Computed values

## 4H-SiC [P63mc], O on C's site next to a vacancy of Si
hybrid DFT (HSE06) results
(+1/0) CTL above the VBM: 1.02 eV
(+1/0) CTL below the CBM: 2.12 eV
(0/-1) CTL above the VBM: 1.97 eV
(0/-1) CTL below the CBM: 1.17 eV
(-1/-2) CTL above the VBM: 2.33 eV
(-1/-2) CTL below the CBM: 0.81 eV

## rubidium cadmium bromide [No. 62], (001) face, Br-terminated, with Cd beneath
r2SCAN+rVV10 results
surface energy: 0.37 J m⁻²

## Sr2Ag2SbP [No. 187], (11-24) face, Sr2Ag2SbP-terminated, with Sr2Ag2SbP beneath
r2SCAN+rVV10 results
outward relaxation of surface P atoms relative to the slab center: -0.34 Å
outward relaxation of surface Sb atoms relative to the slab center: 0.45 Å

## ThAuSi [No. 187], (10-11) face, Au-terminated, with Th beneath
DFT (r2SCAN) results
workfunction: 3.40 eV

## huntite-type YAB, point defect Mg_Y, in the growth that favours it most
r2SCAN with HSE06 band edges results
remark: further charges may be stable
defect formation energy with E_F halfway between the VBM and CBM: -0.59 eV

## β-gallium oxide, Zn interstitial migration, q=+2
RPA+ on r2SCAN's orbitals results
remark: this method missed its lab check
energy barrier to migration along [0 1 0]: 0.62 eV

## HZO [No. 7], Al_Zr-Si_Hf, an ordered alloy
PBE0 results
complex binding energy for (Al_Zr–Si_Hf)^{0} from Al_Zr^{-1} + Si_Hf^{+1} (positive means attraction): 0.59 eV
complex binding energy for (Al_Zr–Si_Hf)^{-1} from Al_Zr^{-1} + Si_Hf^{0} (positive means attraction): 0.50 eV

## scandium aluminate perovskite, point defect Sc_Al, in the growth that favours it most
r2SCAN with HSE06 band edges results
defect formation energy with E_F halfway between the VBM and CBM: 1.32 eV

## NaZnP [No. 129], point defect P_i
r2SCAN with HSE06 band edges results
(+1/-1) CTL above the VBM: 0.69 eV
(+1/-1) CTL below the CBM: 1.07 eV

## AgCuO2 [C2/m], Cl on O's site, in equilibrium with the phases into which the crystal would decompose
r2SCAN with HSE06 band edges results
formation energy E_f of the defect with charge +1 for a Fermi level at the top of the valence band: 1.18 eV
formation energy E_f of the defect with charge 0 for a Fermi level at the top of the valence band: 1.73 eV
formation energy E_f of the defect with charge -1 for a Fermi level at the top of the valence band: 3.12 eV

## barium pyrosulfate [No. 2], (01-1) face, O-terminated, with S and 2 O beneath
DFT (r2SCAN) results
occupied surface-state energy relative to the VBM: 0.87 eV
half the trace of the surface stress tensor (tensile positive): 0.2 N/m

## copper sulfate [No. 62], (010) face, terminated by a half-occupied layer of Cu, with O beneath, from the bulk band edges
DFT (r2SCAN) results
electron affinity χ: 6.56 eV

## B-tantalum pentoxide, point defect Pt_Ta
DD-RSH-CAM results
remark: further charges may be stable
0–0 transition energy for electron capture starting from charge state 0: 3.39 eV
relaxation energy for electron capture in charge state 0: 1.47 eV
average phonon energy ⟨ħω⟩ for electron trapping at a defect of charge 0: 48 meV
lower bound on the electron–phonon coupling strength (Huang–Rhys S) for electron capture at defect charge 0: 30.4
classical energy barrier to non-radiative electron capture by the defect in charge state 0: 0.62 eV
emission maximum assuming radiative electron capture by a center of charge 0: 1.91 eV

## V5Ge3 [No. 140], (101) face, V-terminated, with Ge beneath
DFT (r2SCAN) results
workfunction: 4.25 eV

## LiNbO3-type nickel titanate, (11-20) face, O-terminated, with O and O beneath, from the bulk band edges
r2SCAN+U results
electron affinity χ: 4.12 eV

## MgCd2ZnTe4 [No. 82], point defect Tm_Cd, site 2c at 0 0.5 0.25, in the growth that favours it most
r2SCAN+rVV10 with HSE06 band edges results
remark: further charges may be stable
formation energy E_f of the defect with charge +1 for a Fermi level at the top of the valence band: -0.10 eV
formation energy E_f of the defect with charge -1 for a Fermi level at the top of the valence band: 4.12 eV

## BaYCuSe3 [No. 63], point defect Va_Se, site 8f at 0 0.36 0.56, in the growth that favours it most
r2SCAN+rVV10 with HSE06 band edges results
remark: further charges may be stable
formation energy E_f of the defect with charge +2 for a Fermi level at the top of the valence band: 0.82 eV
formation energy E_f of the defect with charge +1 for a Fermi level at the top of the valence band: 1.74 eV
formation energy E_f of the defect with charge 0 for a Fermi level at the top of the valence band: 2.89 eV

## φ-Mn3Al10, (10-11) face, terminated by Al (out of 3 Al), with 2 Al beneath
DFT (r2SCAN) results
workfunction: 4.39 eV

## cubic nickel oxide, (210) face, NiO-terminated, with NiO beneath, from the bulk band edges
r2SCAN+U results
electron affinity χ: 2.10 eV
experiment: NiO (Fm-3m): electron affinity 1.8 eV (given as conduction band level)

## Ba4Zr3O10 [I4/mmm], O vacancy, site 4e at 0 0 0.07
r2SCAN with HSE06 band edges results
remark: further charges may be stable
PL FWHM (300 K, hole capture, initial charge +1): 0.63 eV

## CuMg2InS4 [No. 121], point defect F_S
r2SCAN with HSE06 band edges results
PL FWHM (300 K, hole capture, initial charge 0): 0.43 eV

## Ba2NbN3 [C2/c], (001) surface, ending in N over Ba
DFT (r2SCAN) results
occupied surface-state energy relative to the VBM: 0.31 eV
half the trace of the surface stress tensor (tensile positive): 1.0 N/m

## delafossite copper gallium oxide, (11-20) face, CuGaO2-terminated, with CuGaO2 beneath
DFT (r2SCAN) results
surface energy: 1.20 J m⁻²

## Y5Si1.5In1.5 [No. 193], random alloy
DFT (r2SCAN) results
formation enthalpy: -0.64 eV per atom